When Ag3Tl (Fm-3m, no. 225) is calculated with MACE-MPA-0 (machine-learned potential) (remark: doubtful: the cell and its end members may not have kept one structure), the alloy formation energy referenced to the Im-3m phases of thallium and silver is 79.56 meV per atom.